Hf2Nb16C15 in P1, pair in the far arrangement | r²SCAN+rVV10+SOC | density of states within about 0.4 eV of the Fermi level: 0.302 states/eV per atom